## wurtzite GaN (P63mc)
DFT-HSE06 results
bulk elastic modulus: 195 GPa
measured: bulk modulus = 203 GPa (wurtzite)